trigonal GeSeSn2Te2(11-20) surface in P3m1, 6.4 Å slab; PBEsol; surface energy γ 0.43 J m⁻²
ZnSiN2 in P3m1, (11-20) surface, 9.1 Å film; PBE (remark: doubtful: it includes the strain energy of another functional's geometry); surface energy γ 0.86 J m⁻²
B1 hafnium nitride(001) surface, 6.8 Å slab; LDA (VWN) (remark: doubtful: it includes the strain energy of another functional's geometry); surface energy γ 1.89 J m⁻²
PbSb2O6-type calcium metaantimonate(11-20) surface, 8.0 Å slab; MACE-MPA-0 (machine-learned potential); surface energy γ 1.28 J m⁻²
orthorhombic niobium tungsten molybdenum silicide (NbW2MoSi8) in Cmmm, (010) slab, 11.9 Å slab; r2SCAN (remark: doubtful: it includes the strain energy of another functional's geometry); surface energy γ 2.40 J m⁻²
Pb4SnS2Se3 in R-3m, (11-20) surface, 8.6 Å film; SevenNet-0 (machine-learned potential); surface energy γ 0.20 J m⁻²
hafnon (hafnium silicate), (110) slab, 4.7 Å slab; PET-MAD-S 1.6 (machine-learned potential); surface energy γ 1.54 J m⁻²
NaCl-type yttrium bismuthide(110) surface, 11.0 Å slab; vdW-DF-cx; surface energy γ 1.22 J m⁻²
trigonal indium gallium aluminum arsenide (InGaAlAs3) in P3m1, (11-20) slab, 6.2 Å slab; revPBE; surface energy γ 0.52 J m⁻²
orthorhombic CN2Ta3(010) surface in Imm2, 4.5 Å slab; r2SCAN (remark: doubtful: it includes the strain energy of another functional's geometry); surface energy γ 3.75 J m⁻²
cubic TaAl12 intermetallic in Im-3, (001) slab, 3.8 Å slab; PBEsol (remark: doubtful: it includes the strain energy of another functional's geometry); surface energy γ 1.33 J m⁻²
CsCl-type CoFe(110) surface, 7.9 Å slab; PBEsol; surface energy γ 2.63 J m⁻²
SnSi3CGe3 in Cm, (010) surface, 7.6 Å film; vdW-DF (remark: doubtful: it includes the strain energy of another functional's geometry); surface energy γ 1.05 J m⁻²
LiF (lithium fluoride), (110) slab, 10.1 Å slab; rSCAN; surface energy γ 0.93 J m⁻² [experiment: LiF (Fm-3m): surface energy 0.34 J/m² (single crystal, solid-vapour)]
monoclinic magnesium mercury zinc oxide (MgHg2Zn3O6) in C2, (100) slab, 5.1 Å slab; PBEsol; surface energy γ 0.61 J m⁻²
trigonal CoCuSn2 intermetallic in P-3m1, (11-20) slab, 4.0 Å slab; MACE-MPA-0 (machine-learned potential); surface energy γ 0.92 J m⁻²
orthorhombic TaW2 intermetallic in Fmmm, (001) slab, 13.5 Å slab; PBEsol; surface energy γ 3.50 J m⁻²
orthorhombic CN4Ti4V(001) surface in Immm, 7.4 Å slab; PET-MAD-S 1.6 (machine-learned potential); surface energy γ 3.05 J m⁻²
hexagonal C2SiZr(10-10) surface in P63mc, 8.5 Å slab; PET-MAD-S 1.6 (machine-learned potential); surface energy γ 1.25 J m⁻²
trigonal titanium tin selenide (TiSnSe) in P3m1, (11-20) slab, 5.0 Å slab; LDA (remark: doubtful: it includes the strain energy of another functional's geometry); surface energy γ 0.91 J m⁻²
VWN2 in Imm2, (100) surface, 5.6 Å film; vdW-DF-C09 (remark: doubtful: it includes the strain energy of another functional's geometry); surface energy γ 3.38 J m⁻²
MgSb2 in P21/m, (010) surface, 4.0 Å film; PET-OMat-S (machine-learned potential); surface energy γ 0.31 J m⁻²
γ''-NbNi3 in I4/mmm, (100) surface, 3.6 Å film; PBEsol; surface energy γ 2.89 J m⁻²
TaW in Cmmm, (100) surface, 11.3 Å film; vdW-DF (remark: doubtful: it includes the strain energy of another functional's geometry); surface energy γ 3.44 J m⁻²
rhombohedral Al4AsPSb2(11-20) surface in R3m, 8.4 Å slab; PBE; surface energy γ 0.52 J m⁻²
orthorhombic AuCuSn8 intermetallic in C222, (010) slab, 5.8 Å slab; r2SCAN (remark: doubtful: it includes the strain energy of another functional's geometry); surface energy γ 0.34 J m⁻²
monoclinic AsPTa(010) surface in C2/m, 8.3 Å slab; r2SCAN; surface energy γ 1.89 J m⁻²
hexagonal TaCu intermetallic in P-6m2, (11-20) slab, 9.8 Å slab; PBE; surface energy γ 1.94 J m⁻²
monoclinic InNbO4 (indium niobate) in P2/c, (001) slab, 5.2 Å slab; SevenNet-l3i5+D3(BJ) (machine-learned potential); surface energy γ 1.27 J m⁻²
lacunar spinel GaSe8Ta4(001) surface, 15.5 Å slab; r2SCAN (remark: doubtful: it includes the strain energy of another functional's geometry); surface energy γ 0.30 J m⁻²
beta-brass (CuZn) in Pm-3m, (110) surface, 8.2 Å film; PBEsol; surface energy γ 1.34 J m⁻²
orthorhombic Ge2Mg6Si(100) surface in Immm, 9.1 Å slab; PBE; surface energy γ 0.74 J m⁻²